Compound; Symmetry; System; Method; Remark; Result
non-crystalline In–Ga–Zn oxide with [In]:[Ga]:[Zn] = 5:1:3; -; "Zn atom (bonded to 4 O; to 5 O without the defect; 3.99 Å from the defect) at an O vacancy (charge 0; the missing O was bonded to 2 In, 1 Ga and 1 Zn; nearest metals Ga at 1.7 Å, Zn at 1.7 Å, In at 2.5 Å, In at 3.0 Å and Ga at 3.5 Å)"; r2SCAN meta-GGA; "such values missed their lab check; a learned potential made the glass"; "quadrupole coupling C_Q of ⁶⁷Zn 18.8 MHz; field-gradient asymmetry η 0.25"
surface obtained from bare a-HfO₂ by exchanging 5.0 O per nm² for 2 F apiece; -; A = 1.20 nm² per surface cell; r2SCAN+rVV10; "a rebuilt layer, which a real surface needn't reach; one patch of a glass that a learned potential made"; "mean Bader charge before the modification (surface Hf bonded to 2 F of the added atoms) 2.67 e; mean Bader charge after the modification (surface Hf bonded to 2 F of the added atoms) 2.77 e; mean length of the intact back bonds to O before the modification (surface Hf bonded to 2 F of the added atoms) 2.162 Å; mean length of the intact back bonds to O after the modification (surface Hf bonded to 2 F of the added atoms) 2.144 Å"
α-quartz SiO₂; P3₂21; P_Si–Hᵢ complex, charge 0, C1 symmetry, local vibrational mode: the 3rd highest of 6, a bend or wag of H across its bond to P; PBEsol at r2SCAN's lattice; may lie within the host's longitudinal optical band; harmonic wavenumber 1182 cm-1
binding of C₄H₅NO₄²⁻ to [In(H₂O)₆]³⁺ in water to give [In(C₄H₅NO₄)(H₂O)₄]⁺ and 2 H₂O; -; ligand, in any protonation state: iminodiacetate; ωB97M-V/SMD//B3LYP-D4 with 12 explicit outer waters plus a DLPNO-CCSD(T) correction found without them; "the same calculation in ωB97M-V/SMD missed its lab check; the method's mean absolute error on like measurements is 2.3 log units; a structure keeps a stray imaginary mode"; log10 of the binding constant at 25 °C 19.5
ScI₂* + H* → ScI* + HI* step on the (111) surface of Al₃Sc with mixed Al/Sc termination; -; -; harmonic transition-state theory on optB88-vdW//rev-vdW-DF2; "the same calculation in rev-vdW-DF2 missed its lab check on barriers; no saddle, and the path may rise further"; "log10 of the forward rate constant in s⁻¹ (200 °C, per site at unit coverages) -14.5; log10 of the forward rate constant in s⁻¹ (300 °C, per site at unit coverages) -9.4; log10 of the forward rate constant in s⁻¹ (400 °C, per site at unit coverages) -5.8"
monoclinic ZrO₂; -; Ti_Zr defect, charge -2, spin 1, about C1 symmetry, nucleus: O with 3 Zr at 2.11 to 2.20 Å and 1 Ti at 2.26 Å, 2.26 Å from the atom with the most spin; r2SCAN on HSE06 geometries; in a test radical the isotropic part was over 25% off the all-electron value; "isotropic ¹⁷O hyperfine coupling a 0.06 MHz; axial ¹⁷O hyperfine coupling b (A∥ = a + 2b) -1.03 MHz"
hexagonal Zr₂SbP; P6₃/mmc; relaxed using the r2SCAN functional; r2SCAN + Boltzmann transport with a constant mean free path; not checked against measurements; "transverse orbital magnetoresistance Δρ/ρ (averaged over three axes, with field times mean free path at 100 T nm) 4.4 %; transverse orbital magnetoresistance Δρ/ρ (averaged over three axes, with field times mean free path at 1000 T nm) 110 %; longitudinal orbital magnetoresistance Δρ/ρ (averaged over three axes, with field times mean free path at 100 T nm) 2.6 %; longitudinal orbital magnetoresistance Δρ/ρ (averaged over three axes, with field times mean free path at 1000 T nm) 33 %"
surface step CH₃C(CH₂)O* + O* → CH₃C(CH)O* + OH* on the (0001) face of ruthenium; -; -; rev-vdW-DF2; this method missed its lab check; activation barrier from the separately adsorbed reactants 1.30 eV